formula; symmetry; case; theory; remark; result
ZnV2O4; I41/amd; Se substituting for Zn, 1 in 4; DFT-r2SCAN; not the ground state; "density of states within about 0.4 eV of the Fermi energy 0.329 states/eV per atom; spin polarisation in the vicinity of the Fermi level 99.86 %; M_tot per cell 14 μ_B; maximum local spin moment 1.699 μ_B"
Ba2CuZn; P6_3/mmc; Fe_Cu, substituted fraction x = 1/8; DFT-r2SCAN; -; "density of states within about 0.4 eV of the Fermi energy 0.801 states/eV per atom; maximum local spin moment 2.960 μ_B"
Ti5O2; C2/c; -; DFT-PBEsol; -; ΔHf -1.69 eV per atom
Ti4Cu2O; Fd-3m; Ge_Cu, substituted fraction x = 1/8; DFT-r2SCAN; -; "cell length a 11.41 Å; average nearest-neighbor distance at the 12-coordinate dopant site 2.745 Å; volumetric strain based on volume per atom 0.517 %"